DFT results

We ran DFT-HSE06 on neutral As_P (site 1 of 6) in GaIn7P6As2 (Pm) (vs. pure elements, 32 atoms/cell) (remark: doubtful: it includes the strain energy of another functional's geometry) and found that its ΔE_f is 0.0 eV.

We ran DFT-PBEsol on neutral Va_Ti (site 1 of 2) in Ti2NAs (R3m) (28-atom supercell) and found that its density of states N(E) averaged over approximately E_F ± 0.4 eV is 0.466 states/eV per atom.

When Te substituting for Bi in IrBiSe (P213) (1 in 8) is calculated with TASK, the theoretical largest eigenvalue gap in the neighborhood of the Fermi level is 0.781 eV and the theoretical E_LUMO − E_HOMO is 0.000 eV.

When Ta3HfSiGe (C2) is calculated with DFT-r2SCAN, the density of states N(E) averaged over approximately E_F ± 0.4 eV is 0.522 states/eV per atom and the excess enthalpy over a mechanical mixture of Fmm2 HfTa3Si2 and Fmm2 HfTa3Ge2 is 5.867 meV atom⁻¹.

When NiNb4 (0 1 0) (Fmmm) (film 8.6 angstroms in thickness) is calculated with DFT-PBEsol, the work function Φ is 4.4 eV.

We ran DFT-r2SCAN on the (1 0 0) surface of AgGaO2 (silver gallium oxide) (Pna2_1) (film 13.6 angstroms in thickness) and found that its electron affinity χ is 5.2 eV.

We ran LAK on In2RbCsBr4 (C2) and found that its directionally averaged hole effective mass (harmonic mean) is 0.718 m₀.

We ran DFT-r2SCAN on neutral H_i in AuRbCsP (P2_1/m) (vs. pure elements, 32 atoms/cell) and found that its ΔE_f is 0.8 eV.

We ran DFT-HSE06 on neutral B_i in InPtBa2O6 (Fm-3m) (vs. pure elements, 30 atoms/cell) (remark: doubtful: it includes the strain energy of another functional's geometry) and found that its ΔE_f is -3.3 eV.

When Ag_Rh in RhRuHf2 (Fm-3m) (1 out of 8) is calculated with AM05, the density of states N(E) averaged over approximately E_F ± 0.4 eV is 0.715 states/eV per atom.

When the (100) surface of Nb7Mo (I4/mmm) (4.6 Å film) is calculated with r2SCAN+D3(BJ)-ATM, the density of states N(E) averaged over approximately E_F ± 0.2 eV is 1.262 states/eV per atom.

When the (100) surface of MgAuZn2 (I-4m2) (10.1 Å film) is calculated with DFT-r2SCAN, the specific surface energy is 1.0 J m-2.

When gamma-Ti3O5 (C2/c) is calculated with mTASK (remark: doubtful: the average over energy may be far from the value at the Fermi level itself, and can even change the other way), the density of states N(E) averaged over approximately E_F ± 0.4 eV is 0.558 states/eV per atom.

We ran PET-OMat-S (machine-learned potential) on Ir2In2O7 (Fd-3m) and found that its atomic volume is 12 Å3/atom.

When Sr substituting for Ba (3-fold site) in Ba4O3 (R-3m) (1 in 16) is calculated with DFT-PBEsol, the density of states N(E) averaged over approximately E_F ± 0.4 eV is 0.399 states/eV per atom.

We ran DFT-PBEsol on Fe4V3TiTa4 (P2/m) and found that its bulk elastic modulus is 237 GPa.

When Sn4Au (1 1 0) (I4_1/a) (film 6.6 angstroms in thickness) is calculated with DFT (LDA), the work function Φ is 4.3 eV.

We ran DFT-HSE06 on Ni5PdAgBi (Amm2) (remark: doubtful: the cell isn't fully relaxed) and found that its total magnetic moment per atom is 0.5 μB/atom.

We ran DFT-HSE06 on Pb_In (site 1 of 2) in Al3In4N7 (I-4m2) (Pb doping level: 12.5%) and found that its theoretical largest eigenvalue gap in the neighborhood of the Fermi level is 1.080 eV and its theoretical E_LUMO − E_HOMO is 0.000 eV.

We ran rVV10 on NiI3 (R-3) (remark: doubtful: the cells may differ in a second way, such as a distortion that only some of them made, so their differences needn't come from the stated change) and found that its density of states N(E) averaged over approximately E_F ± 0.2 eV is 0.866 states/eV per atom.

We ran DFT-r2SCAN on the (100) surface of Zr2WGe2 (P4/mbm) (13.6 Å film) and found that its specific surface energy is 2.4 J m-2.

When neutral O_i in VRbOBr4 (C2) (vs. pure elements, 28 atoms/cell) is calculated with DFT (LDA) (remark: doubtful: it includes the strain energy of another functional's geometry), the ΔE_f is -0.9 eV.

We ran DFT-PBEsol on PtNaRbC6N6 (P312) and found that its bulk elastic modulus is 18 GPa.

We ran MACE-MPA-0 (machine-learned potential) on La4Cu4S7O (R3m) and found that its atomic volume is 27 Å3/atom.